Calculated properties

Calculations on CoAl₂Si₂ (space group C2/m) with GGA-PBEsol yield a volume per atom of 14.0 A^3/atom.
Calculations on Pb₅ZnSe₆ (space group C2/m) (under uniaxial strain of +1% in the [001] direction) with PET-OMAD-S (machine-learned potential) yield a volume per atom of 27.0 A^3/atom.